Computed values

Compound; Symmetry; Method; Remark; Energy relative to the composition-weighted average of Pb3SnS4 and Pb3SnTe4 in their P4/mmm forms [meV atom⁻¹]
SnPb3TeS3; #123; LDA (VWN); doubtful: it includes the strain energy of another functional's geometry; 38.12